Computed values

1. O4 Sn1 Sr2 (space group P4_2/ncm, no. 138), substitutional Na impurity at the Sn site, 1 in 4: r²SCAN lattice parameter a 5.831 Å, c-axis lattice parameter 12.54 Å, ⟨d⟩ from the doped site to its 6 NNs 2.211 Å, atomic volume change ΔΩ/Ω0 2.307 %
2. La1 Nb1 O4 (space group I4_1/a, no. 88), substitutional Re impurity at the Nb site, 1 in 8: LDA total spin moment ms of the cell 2.002 Bohr magnetons, largest single-site spin moment (m_max) 1.309 Bohr magnetons
3. Cs1 Mo2 O8 V1 (space group P-3m1, no. 164), (10-10) facet, 9.8 Å film: HISS CBM depth below vacuum 3.31 eV
4. Co3 Ir1 (space group P-6m2, no. 187), (11-20) facet, 5.2 Å film: GGA-PBEsol average nearest-neighbor distance 2.371 Å, slab thickness between the outermost nuclei 3.659 Å, shortest interatomic distance d_min 2.309 Å
5. Hf1 Rh9 Sc2 (space group P4/mmm, no. 123), substitutional Lu impurity at the Sc site, 1 in 8: r²SCAN near-Fermi-level density of states (DOS, window half-width ≈ 0.4 eV) 0.856 states/eV per atom
6. Ag1 Al1 O2 (space group I-42d, no. 122): LDA calculated E_gap 0.54 eV [experiment: Ag1 Al1 O2 (orthorhombic β, Pna21): band gap = 2.95 eV]
7. Al4 Co1 Ir2 (space group R-3m, no. 166), neutral native Al interstitial, 28-atom cell, from the pure elements: HSE06 (remark: doubtful: it includes the strain energy of another functional's geometry) formation energy -0.61 eV
8. Cd3 O2 S1 (space group Cc, no. 9), (010) facet, 11.3 Å film: r²SCAN+rVV10 calculated E_gap 0.95 eV
9. PdP2S6 (space group C2): r²SCAN+D3(BJ) volume 20.7 Å3/atom
10. Sn1 V2 (space group I4/mmm, no. 139), (101) facet, 15.2 Å film: LDA near-Fermi-level density of states (DOS, window half-width ≈ 0.2 eV) 0.858 states/eV per atom
11. Ni4 Pd1, thin film exposing the (110) face, about 8 Å thick ({210} on the underlying cubic axes), with Co for the outermost Ni: LDA work function φ 4.23 eV
12. Hf2Sn (space group I4/mcm): GGA-PBEsol bulk modulus 125 GPa
13. YTlP2Se6 (space group P21), neutral Se vacancy (site 5 of 6), 40-atom cell: HSE06 calculated largest gap near EF 2.264 eV, calculated electronic gap between occupied and empty levels 2.264 eV
14. Co2Si (space group Pnma), Mn substituting for Co (site 1 of 2), 1 in 16: HSE06 (remark: doubtful: it includes the strain energy of another functional's geometry) substitution energy -1.15 eV
15. Al10 Cu1 Mo1 (space group P-1, no. 2), neutral vacant Al site (next to 9 Al and 3 Cu), 36-atom cell, from the pure elements: r²SCAN formation energy 0.22 eV
16. Pt1 Rh8, thin film exposing the (110) face, about 11 Å thick ({100} on the underlying cubic axes), with Co for the outermost Rh: HSE06 near-Fermi-level density of states (DOS, window half-width ≈ 0.2 eV) 0.513 states/eV per atom, degree of spin polarisation around EF -2.56 %, largest single-site spin moment (m_max) 2.483 Bohr magnetons
17. SnS2 (space group Fd-3m), Fe substituting for Sn, 6.25% Fe: r²SCAN (remark: doubtful: the run may have ended in a false, metastable or unconverged electronic or spin state) calculated largest gap near EF 0.698 eV, calculated electronic gap between occupied and empty levels 0.000 eV [experiment: undoped SnS2 (P-3m1): band gap = 2.2 eV (298 K, direct)]
18. Ag1 Cu3 In4 Te8 (space group R3m, no. 160): HSE06 near-Fermi-level density of states (DOS, window half-width ≈ 0.4 eV) 0.057 states/eV per atom
19. C2 Ga1 Nb3 (space group P6_3/mmc, no. 194), substitutional Zr impurity at the Nb site (3-fold site), 1 in 24: r²SCAN near-Fermi-level density of states (DOS, window half-width ≈ 0.4 eV) 0.306 states/eV per atom
20. Al4 Co2 Cu1 Ru1 (space group I4/mmm, no. 139), (100) facet, 9.8 Å film: GGA-PBEsol magnetization M 0.09 μ_B/atom
21. Hg2 O4 S1 (space group P2/c, no. 13): LDA (remark: doubtful: it includes the strain energy of another functional's geometry) E_f -1.21 eV atom⁻¹ [experiment: formation enthalpy = -743.1 kJ/mol (monoclinic, 298 K)]
22. Mg2NF (space group I41/amd), P substituting for N, 1 in 10: HSE06 substitution energy 2.20 eV
23. Al2 Sr1 Te4 (space group P4/nbm, no. 125): r²SCAN E_f -1.02 eV atom⁻¹
24. BaNi2Ga2 (space group I4/mmm), neutral Ni vacancy, 25-atom cell: r²SCAN near-Fermi-level density of states (DOS, window half-width ≈ 0.4 eV) 0.639 states/eV per atom
25. Zr4AsN2S (space group P-6m2), (11-20) surface, 5.1 Å film: GGA-PBEsol near-Fermi-level density of states (DOS, window half-width ≈ 0.2 eV) 0.404 states/eV per atom
26. BaNiAuP (space group P4/nmm), (100) surface, 5.8 Å film: HISS calculated E_gap 0.00 eV
27. Cu6 Pt1 (space group I4/mmm, no. 139), neutral C in an interstitial position, 35-atom cell: r²SCAN maximum displacement of a host atom from its unrelaxed position 0.198 Å
28. ordered PbSe0.375Te0.625 (space group Pmm2, no. 25), neutral vacant Te site (site 2 of 3), 32-atom cell, from the pure elements: PET-MAD-S 1.6 (machine-learned potential) formation energy 2.23 eV
29. Ga2 N1 V3 (space group P4_132, no. 213): HSE06 (remark: doubtful: it includes the strain energy of another functional's geometry) E_f -0.69 eV atom⁻¹
30. VNbO4 (space group Pmma): HISS largest single-site spin moment (m_max) 1.318 Bohr magnetons
31. ordered Cu2Al0.5In0.5S3 (space group Cm, no. 8): AM05 calculated E_gap 0.00 eV
32. As1 La2 Se1 (space group P4/mmm, no. 123), substitutional P impurity at the Se site, 1 in 8: HSE06 near-Fermi-level density of states (DOS, window half-width ≈ 0.4 eV) 0.286 states/eV per atom